DFT results

hexagonal ordered Mo₀.₇₅W₀.₂₅N [No. 187], +1.6% [112̄0] uniaxial strain, lateral dimensions fixed by r2SCAN => density of states within about 0.2 eV of the Fermi energy 0.517 states/eV per atom, strain energy per atom 4.999 meV atom⁻¹, uniaxial stress (+ tensile, − compressive) 9.638 GPa